First-principles data

ZnSiO3(110)/AgScO2(11-20) stack
functional: r2SCAN+rVV10 with HSE06 band edges
valence band step from AgScO2 to ZnSiO3: -2.47 eV
conduction band step from AgScO2 to ZnSiO3: -0.446 eV

BaPd(010) on top of TaRuSb(110)
functional: r2SCAN+rVV10
minimum interfacial distance: 2.58 Å
interfacial dipole: -2.08 eV

YNi4Si [Cmmm], (221) slab, no spin
functional: r2SCAN
surface formation energy: 2.05 J/m²

CdP2(100) on top of KLuS2(10-14)
functional: r2SCAN+rVV10
work of interfacial separation: 0.488 J/m²
minimum interfacial distance: 2.57 Å
interfacial dipole: 0.706 eV

Fm-3m LaSe(100) on Fm-3m HfO2(111)
functional: r2SCAN+rVV10
minimum interfacial distance: 2.42 Å
interfacial dipole: -0.426 eV

CuAu3(100) on top of TeO2(100)
functional: r2SCAN+rVV10
minimum interfacial distance: 1.92 Å
interfacial dipole: 0.729 eV

Pnma LaYO3(100) on I41/amd BaCu2O2(001), fit 2
functional: r2SCAN+rVV10 with HSE06 band edges
valence band step from BaCu2O2 to LaYO3: -1.65 eV
conduction band step from BaCu2O2 to LaYO3: 2.12 eV

LaBi(100) on top of AlSb(110)
functional: r2SCAN+rVV10
remark: this method failed a lab check: work of separation
work of interfacial separation: 0.600 J/m²

BaCu2Se2(001) on top of rhombohedral Al2O3(0001)
functional: r2SCAN+rVV10
work of interfacial separation: 1.21 J/m²
minimum interfacial distance: 2.38 Å
interfacial dipole: -1.45 eV

IrGe/SiGe(001)
functional: r2SCAN
interfacial energy σ: 0.749 J/m²

TaO2(110) on top of Mo2C(111)
functional: r2SCAN+rVV10
work of interfacial separation: 2.36 J/m²
minimum interfacial distance: 2.09 Å
contact potential difference: 0.123 eV

ZnSe/Ge on Ge(110)
functional: HSE06+SOC
valence band step from Ge to ZnSe: -1.55 eV
calculated Eg(ZnSe): 2.32 eV
calculated Eg(Ge): 0.716 eV
measured: the interface of Ge with ZnSe: valence band offset = 1.4 eV (Ge's edge is the higher, Ge overlayer on f substrate, photoemission)

orthorhombic zinc monoarsenide
functional: r2SCAN
bulk modulus B: 73 GPa

LaRh2(111) on top of GaGeTe(0001)
functional: r2SCAN+rVV10
remark: this method failed a lab check: work of separation
work of interfacial separation: 1.20 J/m²

As2Te3(100)/YCuO2(10-10) stack
functional: r2SCAN+rVV10 with HSE06 band edges
valence band step from YCuO2 to As2Te3: 0.904 eV
conduction band step from YCuO2 to As2Te3: -2.36 eV

K on Ge(001)
functional: r2SCAN with HSE06 band edges
n-type SBH: 0.815 eV
p-type SBH: -0.162 eV